First-principles data

formula; symmetry; method; theoretical Eg [eV]
LiMgTeI; R3m, No. 160; DD-RSH-CAM; 4.32
ordered Cd0.5Mg0.5S; Pmn21, No. 31; r2SCANh; 3.07
MgCu2Se2; P-3m1, No. 164; GW (G₀W₀@HSE06); 1.43
Bi2S2Se; R-3m, No. 166; CAM-B3LYP; 4.17